## Ag₂HfS₆Ti₂ (P-31m, #162)
PBEsol+DMFT results
largest local d moment surviving at long times in the paramagnet: 0.418 μ_B
maximum instantaneous local moment of a d shell: 1.538 μ_B

## antimony trisulfide (Sb₂S₃) (P2₁/m, #11), two-dimensional crystal, 2 layers
rVV10 results
conduction band minimum below the vacuum level: 4.37 eV

## AgAl₂Cu₃Ga₂Te₈ (C2, #5)
DFT-r2SCAN results
remark: doubtful
effective mass of electrons: 0.13 m0

## Br₂Cl₄K₂Mn (I4/mmm, #139), (101) surface, 22.6 Å film
DFT-HSE06 results
surface formation energy: 0.05 J m-2